DFT results

| Formula | Symmetry | System | Theory | Remark | Result |
|---|---|---|---|---|---|
| Sr3Nb2O7 | I4/mmm | (103) face, terminated by a half-occupied layer of O, with Sr beneath | r²SCAN | - | work function 2.78 eV |
| 4H-carborundum | - | Ge–vacancy defect pair (Ge_{Si}–V_{Si}) | r²SCAN | Ge_Si–v_Si(-4) may not be converged; Ge_Si–v_Si can rearrange into a lower defect; at or just beyond a band edge in HSE06 | transition level above valence band (-3/-4) 2.80 eV |
| low quartz (silicon dioxide) | - | F–P defect pair (F_{O}–P_{Si}) | HSE06 | - | binding energy (positive if they attract) (F_O(-1) + P_Si(+1) → F_O–P_Si(0)) 3.05 eV |
| AgGa3As2Se2 | P-4m2 | H interstitial defect | r2SCAN with HSE06 band edges | further charges may be stable | transition level above valence band (+1/-1) 0.92 eV; transition level below conduction band (+1/-1) 0.02 eV |
| roquesite (copper indium disulfide) | - | S self-interstitial | r2SCAN with HSE06 band edges | - | unpaired electrons (charge +2) 0.00; unpaired electrons (charge +1) 1; unpaired electrons (charge 0) 0.00 |
| elemental silicon (Si) | - | Ga–Ni defect pair (Ga_{Si}–Ni_{i}) | HSE06 | - | binding energy (positive if they attract) (Ga_Si(-1) + Ni_i(0) + h⁺ → Ga_Si–Ni_i(0)) 0.68 eV; binding energy (positive if they attract) (Ga_Si(-1) + Ni_i(0) → Ga_Si–Ni_i(-1)) 0.05 eV |
| CdS0.5Te0.5 | P6_3mc | statistically disordered mixed crystal | HSE06 | - | computed band gap 1.51 eV |
| monoclinic zirconium oxide | P2_1/c | F–Hf defect pair (F_{O}–Hf_{Zr}) | HSE06 | shallow levels aren't counted | highest stable charge 1 e; lowest stable charge 0 e |
| BaScPd2Ga2 | P-3m1 | (0001) face, terminated by a half-occupied layer of Ba, with PdGa beneath | r²SCAN | - | work function 1.66 eV |
| aluminium arsenide (AlAs) | - | interstitial Be (Be_{i}) diffusion, q = +2 | r²SCAN | - | migration barrier (in all three dimensions) 0.98 eV |
| NbPd3Zn2 | P4/mmm | (001) surface, ending in half a plane of Zn over Pd and Zn | r²SCAN | - | work function 4.07 eV |
| BeGeAs2 | I-42d | Al on the Be site | r2SCAN with HSE06 band edges | - | transition level above valence band (+1/0) 1.26 eV; transition level below conduction band (+1/0) 0.03 eV |